Computed values

gas-phase dissociative electron attachment e⁻ + Ni(EtCp)F → Ni(EtCp) + F⁻
functional: r2SCAN-D4//ωB97X-D3(BJ)
remark: not checked against measurements
thermochemical threshold energy at 0 K: 2.31 eV

bare Si(001)-2×1, band of the bend of SiH bonded to two Si and Sn (the higher in wavenumber of 2 such; one mode per cell) at the reacting site after the step SiH4(g) → SiH3* + H* (at the two atoms of one dimer (bare Si and bare Sn)), 2.4 nm² cell
functional: GGA-PBEsol
remark: not checked against measurements; the product may have lower forms; rough, from few k-points
infrared intensity (per cell, summed over both in-plane directions): 410 km/mol

alpha-quartz SiO2, S-for-O substitution paired with a missing O atom, net spin 1 μB at charge -1 and 0 μB at charge -2, in a metastable form at charge -2
functional: HSE
remark: the same atoms are lower as another defect; one charge would lose its carrier to a band; such values missed their lab check
relaxation energy (charge -1, from the geometry of charge -2): 2.10 eV
Huang Rhys factor (charge -1, from the geometry of charge -2): 58
effective phonon energy (charge -1, along the -1/-2 configuration coordinate): 32 meV
relaxation energy (charge -2, from the geometry of charge -1): 1.46 eV
Huang Rhys factor (charge -2, from the geometry of charge -1): 31
effective phonon energy (charge -2, along the -1/-2 configuration coordinate): 40 meV

interstitial Cl in amorphous In-Ga-Zn oxide (In:Ga:Zn = 4:1:1), charge -1, as a chloride ion, with Cl bonded to Zn at 2.43 Å, In at 2.49 Å, In at 2.70 Å, In at 2.97 Å
functional: r²SCAN
remark: a learned potential made the glass
highest harmonic wavenumber of the defect's atoms, with the host held: 291 cm-1
Bader charge of that Cl: -0.67 e

gas-phase reaction Zn(nBu)Cl → ZnHCl + C4H8, C4H8: 1-butene
functional: PBE0-D3(BJ)
magnitude of the transition state's imaginary frequency: 800 cm-1
C-H distance in the transition state (breaking bond): 1.680 Å
Zn-C distance in the transition state (breaking bond): 2.053 Å
Zn-H distance in the transition state (forming bond): 1.667 Å

Hf/C co-substituted wurtzite AlN (8.33% of cation sites Hf, 8.33% of anion sites C), stress-free, one quasi-random Al44Hf4C4N44 cell
functional: GGA-PBEsol
longitudinal sound speed along c at open circuit: 9.29 km/s

the reaction CH3CHCH* → CH2CHCH* + H* on Si-terminated NiSi2(111)
functional: rev-vdW-DF2
remark: this method missed its lab check
activation barrier from the adsorbed reactant: 1.08 eV

orthorhombic HfO2 (Pca21), C-for-O substitution, on the 4a site with 4 Hf + 3 O neighbours at a mean 2.33 Å, in the growth that favours it most, with chemical potentials relative to the elements of 0 eV for C and -4.59 eV for O
functional: r2SCAN with HSE06 band edges
remark: an unsure finite-size correction; not checked against measurements
formation energy with Fermi level at valence band top (charge +6): -10.46 eV
formation energy with Fermi level at valence band top (charge +5): -7.82 eV

Br2 adsorbed on bare Ir(111), coverage 0.98 per nm², reacted: split into 2 × Br (on Ir), 1 Br-Br bond opened
functional: RPBE
shortest bond from adsorbate Br to surface Ir: 2.64 Å

(NH2 + H)/AlN(10-10) at full coverage (one NH2 atop each surface Al, one H atop each surface N), band of the wag of NH2 bonded to Al (3 modes per cell) at the reacting site after the step N-H* + MoO2Cl2 → N-MoO2Cl* + HCl, 0.9 nm² cell
functional: r2SCAN+rVV10
remark: the product may have lower forms; less sure, as it couples to atoms that were held
harmonic wavenumber (intensity-weighted mean): 655 cm-1
harmonic wavenumber with D in place of H: 498 cm-1

MgO, Zr-for-Mg substitution, charge +2, atom: O with 1 Zr at 2.09 Å and 5 Mg at 2.16 to 2.17 Å, 2.1 Å from the defect
functional: r²SCAN
Bader charge of O (ground state): -1.56 e
change in the Bader charge of O (from the perfect crystal): 0.11 e

wurtzite CdSe, Y-for-Cd substitution
functional: r2SCAN+rVV10 with HSE06 band edges
remark: a further charge may be stable; this method missed its lab check
highest stable charge: 1 e
lowest stable charge: 0.00 e

β-Si3N4(0001) with 6.0 NH2 and 6.0 NH per nm², reaction N-H* + Si(OEt)4 → N-Si(OEt)3* + EtOH (first ligand exchange), 1.50 nm² cell
functional: r2SCAN+rVV10
length of the new Si-N bond in the product: 1.69 Å

amorphous InGaZnO4 (cooled at 3 K/ps), Ga atom (bonded to 5 O at 1.87 to 2.05 Å), defect-free, quenched sample 8
functional: r²SCAN
remark: such values missed their lab check; a learned potential made the glass
quadrupole coupling C_Q of ⁷¹Ga: 10.3 MHz
field-gradient asymmetry η: 0.80

Si dangling bond back-bonded to three C atoms near the interface of SiO2 on the polar faces of 4H-SiC (model 3), 0.6 Å into the 4H-SiC from interface 1, the Si face, (0001), of 4H-SiC against SiO2, total charge +1, reaction: Si-H + H on an anion → bare Si + H2
functional: r2SCAN + harmonic transition-state theory
remark: one path at one site in one model; only H's modes are counted; no tunnelling; the same calculation in HSE06 missed its lab check
kinetic isotope effect on the reverse rate, hydrogen over deuterium (at 125 °C): 2.1
kinetic isotope effect on the reverse rate, hydrogen over deuterium (at 400 °C): 2.0

decomposition of adsorbed Ta(NH2)F4 to adsorbed Ta(NH2)F3 and adsorbed F on the nitrogen-terminated (10-11) face of ε-TaN
functional: optB88-vdW//rev-vdW-DF2
remark: this method puts whole depositions too far uphill
reaction energy (each species adsorbed separately): -1.01 eV

gaseous RuCl2(CO)4, name: tetracarbonyldichlororuthenium
functional: B2GP-PLYP-D3(BJ)//ωB97X-D3(BJ)
remark: not checked against measurements
vertical ionization energy: 9.48 eV
adiabatic ionization energy: 9.25 eV
vertical electron affinity: 0.90 eV
adiabatic electron affinity (the anion is in loosely held pieces): 1.81 eV
anion vertical detachment energy (the anion is in loosely held pieces): 3.36 eV

initially bare Ru(10-10), after adsorbing 8.7 O per nm², removal of one surface atom as RuO4(g), 0.92 nm² cell
functional: RPBE//r2SCAN+rVV10
remark: not checked against measurements; an upper bound; r2SCAN+rVV10's magnetism here may be an artefact
removal energy (at the easiest site found, with any ligands taken from the surface): 6.26 eV

polar orthorhombic Hf0.5Zr0.5O2 (space group 29) with a cation-site Ce fraction of 12.5%, (001) film at 0% biaxial strain, one quasi-random Hf14Zr14Ce4O64 cell
functional: r2SCAN+rVV10
density: 8.063 g/cm³
effective polar phonon frequency: 291 cm-1

ligand dissociation step AlH2(Me-amd)(ad) → AlH2(ad) + Me-amd(ad) on the Al/Sc-terminated (111) face of Al3Sc, Me-amd: N,N'-dimethylacetamidinate
functional: RPBE//rev-vdW-DF2
remark: this method puts whole depositions too far uphill
reaction energy (each species adsorbed separately): -0.52 eV

a 5-layer stack of BN in Ab Ca Ab Ba Ac stacking, sites lettered from the bottom, anions in capitals
functional: r2SCAN+rVV10
remark: not checked against measurements
mean electrostatic potential at layer 2's atoms minus layer 1's (from the bottom): -90.4 mV
electron transfer upward from layer 1 to layer 2: 2.99 ×10¹² cm⁻²
mean electrostatic potential at layer 3's atoms minus layer 2's (from the bottom): 121.7 mV
electron transfer upward from layer 2 to layer 3: -3.28 ×10¹² cm⁻²
mean electrostatic potential at layer 4's atoms minus layer 3's (from the bottom): 2.8 mV
electron transfer upward from layer 3 to layer 4: 0.02 ×10¹² cm⁻²

hydroxylated hexagonal La2O3(0001) surface at a coverage of 10.0 OH nm⁻², Si atom (in C3H9Si; bonded to 3 C, and to O of the surface) of the adsorbed product of the step O-H* + SiMe3(NMe2) → O-SiMe3* + HNMe2, coverage 0.83 per nm²
functional: HSE06 ΔSCF on r2SCAN+rVV10 geometries
remark: its lab check passed, but had no case like this; one of several forms of this termination; the surface is metastable, as it has a lower form; the product may have lower forms; a little less sure, as it converged slowly
core-level Si 2p3/2 binding energy (from the vacuum level of the adsorbate-free surface, calibrated to one measured line): 104.55 eV

the third transition state in the aqueous cleavage of the Si-Sn bond of SiF3-SnH3 (a cluster model of SiGeSn) by water, 3 further explicit waters, in pure water, associative path; at this point: Si-Sn breaks
functional: ωB97M-V/SMD//B3LYP-D4
Si-Sn Wiberg bond order (bond to the leaving group): 0.36
intrinsic atomic orbital charge on the central Si: 1.96 e
intrinsic atomic orbital charge on the leaving Sn: -0.03 e

addition reaction MoO2I2 + NH3 → Mo(NH2O)(OH)I2 in the gas phase
functional: PBE0-D3(BJ)//ωB97X-D3(BJ)
remark: not checked against measurements; part of the path wasn't followed, so the barrier may be higher
transition-state enthalpy at 298 K (relative to the separated reactants, triplet path, step 1 of 2): 255.5 kJ/mol